Computed values

Task: estimate the r2SCAN result for wurtzite-derived Mg2PN3.
Answer: calculated direct gap Eg,dir 5.060 eV

Q: What does optB88-vdW give for C5BCl2MnO5 [Fdd2] (at 1 GPa)?
A: The conduction-band effective mass is 1.93 m_e.

Q: What does r2SCAN give for Fe2RhCo2NiGa2 [P-4m2]?
A: The transverse elastic wave velocity in the polycrystal is 3.155 km/s and the elastic-constant Debye temperature TD is 455.5 K.

Q: What does GLLB-SC give for PbCd3SeTe3 [Pmm2] (remark: doubtful)?
A: The direction-averaged hole mass mh (harmonic mean) is 0.998 m_e.